Within DFT-PBEsol, the (100) surface of Ca2MgPd2 (Immm) (10.8 Å film) is found to have a work function Φ of 3.25 eV.